TiN(111) with a complete NH monolayer at the would-be N positions, surface Ti atom (bonded to 6 N; 1.1 Å below the surface's top heavy atom; one of 12 alike)
functional: r²SCAN ΔSCF on r²SCAN+rVV10 geometries
remark: its lab check passed, but had no case like this; an idealized termination; its calibration, in a metal, may not carry over
BE(Ti 2p3/2) relative to the Fermi edge with single-line experimental calibration: 454.92 eV

clean (001)-oriented C54 TiSi₂ surface, surface Ti atom (bonded to 8 Si, and to P of the adsorbate; level with the adsorbate-free surface's top heavy atom) beside intact adsorbed PH3, surface coverage 0.64 nm⁻²
functional: PBEsol ΔSCF on r²SCAN+rVV10 geometries
remark: its lab check passed, but had no case like this; the thin slab distorts; the surface is metastable, as it has a lower form; its calibration, in a metal, may not carry over; at best metastable, as a reacted form is lower
BE(Ti 2p3/2) relative to the Fermi edge with single-line experimental calibration: 453.69 eV